Calculated properties

Task: estimate the HSE06-D3(BJ)//r²SCAN+rVV10 result for the reaction Ti* + SnCl4(g) → [1 Sn in Ti's place]* + TiCl4(g) at a top Ti atom (originally bonded to 5 O) on uncovered (110) surface of TiO2 in the rutile structure (1.15 nm² cell) (remark: not checked against measurements; sensitive to the slab's thickness).
Answer: ΔE_rxn of the conversion 1.37 eV

Task: estimate the ωB97M-V//r²SCAN+rVV10 result for the reaction Zr* + 2 In(CH3)3(g) → [2 In in Zr's place, with 2 CH3 adsorbed]* + Zr(CH3)4(g) at a top Zr atom (originally bonded to 6 O) on m-ZrO2(-111), clean surface (1.33 nm² cell) (remark: not checked against measurements; a state may be metastable).
Answer: ΔE_rxn of the conversion 2.90 eV

Task: estimate the ωB97M-V//r²SCAN+rVV10 result for the reaction La* + TiF4(g) → [1 Ti in La's place, with 1 F adsorbed]* + LaF3(g) at a top La atom (originally bonded to 6 O) on pristine hexagonal La2O3(0001) (1.20 nm² cell) (remark: not checked against measurements).
Answer: ΔE_rxn of the conversion 0.30 eV